Sr₅CaO₆ (No. 12), (010) surface, 5.4 Å thick layer
functional: HSE06
average nearest-neighbour interatomic distance: 2.437 Å
geometric slab thickness excluding atomic radii: 3.408 Å
minimum distance between any two atoms: 2.379 Å

MnGa2S4 (I-4), Sn substituting for Ga (site 1 of 2), 1 in 10
functional: r2SCAN
substitution energy E_sub: 1.86 eV

CaLa₂Te₃ (No. 164), (101̄0) surface, 3.9 Å thick layer
functional: HSE06
calculated bandgap energy: 0.00 eV

La₂Ni₂GeSi (No. 99), arsenic substituting for silicon, 1 of 4 replaced
functional: r2SCAN+rVV10+SOC
density of states N(E) averaged over approximately EF ± 0.4 eV: 0.723 states/eV per atom

MoVS₄, 2D sheet
functional: LDA
density of states N(E) averaged over approximately EF ± 0.4 eV: 0.527 states/eV per atom

RhPS (No. 198)
functional: HSE06
formation energy from the elements: -0.97 eV atom⁻¹

Mg₂ScTi₃S₈ (No. 166), arsenic substituting for sulfur (next to 1 Mg and 3 Ti), 1 of 16 replaced
functional: LDA
remark: doubtful: it includes the strain energy of another functional's geometry
substitution energy E_sub: 1.86 eV

Y2Pt (Pnma), (001) surface, 17.4 Å film
functional: r2SCAN
density of states N(E) averaged over approximately EF ± 0.4 eV: 0.905 states/eV per atom

Fe₃Co₃Ni (No. 107)
functional: PBEsol
bulk modulus B0: 209 GPa

Ta2MoMn (P4/mmm), (110) surface, 4.4 Å film
functional: PBEsol
specific surface energy: 2.95 J m⁻²

Hf₂RuRh (No. 225), (110) surface, 4.6 Å thick layer
functional: r2SCAN
specific surface energy: 1.88 J m⁻²

MoRu₃Si₂, (110)-oriented film, ≈8-Å-thick layer with the outermost Ru substituted by Co, indices in the ordered crystal's lattice basis
functional: r2SCAN
E_vac − EF: 4.69 eV

ZrP₂S₆ (No. 84), tin substituting for phosphorus, 1 of 8 replaced
functional: r2SCAN
substitution energy E_sub: 1.83 eV

Sr₃Mg₂Zn₇ (No. 12)
functional: PET-OMAD-S (machine-learned potential)
cell volume per atom: 21.1 Å³ per atom

Co3Si (P63/mmc), Re substituting for Co, 1 in 18
functional: HSE06
density of states N(E) averaged over approximately EF ± 0.4 eV: 0.481 states/eV per atom

Cs₂LiFeCl₆ (No. 225), (110) surface, 10.6 Å thick layer
functional: HSE06
remark: not the ground state
specific surface energy: 0.15 J m⁻²

Zr₃PdAu₂Zn₃ (No. 189)
functional: HSE06
density of states N(E) averaged over approximately EF ± 0.2 eV: 0.423 states/eV per atom

BaCoSi₂ (No. 59), (100) surface, 7.7 Å thick layer
functional: r2SCAN
calculated bandgap energy: 0.00 eV

BaAg₂IrF₈ (No. 10), neutral fluorine monovacancy (2-fold site), supercell size: 36 atoms
functional: r2SCAN
spin polarization P close to the Fermi level: -54.91 %
net spin magnetisation per cell: 2 μ_B
highest spin magnetic moment among all atomic sites: 0.553 μ_B

Sc₃ZnO (No. 221)
functional: OFR2
density of states N(E) averaged over approximately EF ± 0.4 eV: 0.461 states/eV per atom

RbGeF₂Cl (No. 11), (010) surface, 15.0 Å thick layer
functional: HSE06
conduction band minimum below the vacuum level: 1.90 eV

Nb₂Si (No. 140), (101) surface, 9.8 Å thick layer
functional: r2SCAN
average nearest-neighbour interatomic distance: 2.594 Å
geometric slab thickness excluding atomic radii: 8.142 Å
minimum distance between any two atoms: 2.544 Å

Mg₃Nb₆O₁₁ (No. 164), boron substituting for oxygen (next to 1 Mg and 3 Nb), 1 of 22 replaced
functional: HSE06
calculated gap between the highest occupied and lowest unoccupied levels: 0.000 eV

CdO (Fm-3m), As substituting for O, 1 in 16
functional: HSE06
density of states N(E) averaged over approximately EF ± 0.4 eV: 0.216 states/eV per atom

Pb₂Sn₂S₃Te (No. 2), neutral tin monovacancy, supercell size: 32 atoms
functional: SCAN
calculated max. energy gap near EF: 0.393 eV
calculated gap between the highest occupied and lowest unoccupied levels: 0.045 eV

Y3CuAl5 (P-62m), (10-10) surface, 18.1 Å film
functional: r2SCAN
specific surface energy: 1.34 J m⁻²

InGa2TeSe2 (Cm), sheet, 2 layers
functional: r2SCAN+D3(BJ)
average nearest-neighbour interatomic distance: 2.530 Å
out-of-plane distance between the outermost atoms: 13.70 Å
average layer spacing d_avg: 8.389 Å

ZrCu₂Sn (No. 194), (101̄0) surface, 3.7 Å thick layer
functional: PBEsol
specific surface energy: 1.90 J m⁻²

BaCuCrAs₂ (No. 119)
functional: PBEsol
total magnetic moment per atom: 0.60 μB per atom

Pd₂AgB (No. 160), neutral nitrogen interstitial, supercell size: 28 atoms
functional: r2SCAN
density of states N(E) averaged over approximately EF ± 0.4 eV: 0.238 states/eV per atom

Zr₂AsN, (110)-oriented film, t_film ≈ 8 Å, surface ∥ parent {100}_cubic
functional: r2SCAN
E_vac − EF: 3.44 eV

CoAg₃Al₃ (No. 160), neutral aluminum monovacancy (site 3 of 3), 28-atom supercell, elemental reference states
functional: PET-OMat-S (machine-learned potential)
E_f: 0.74 eV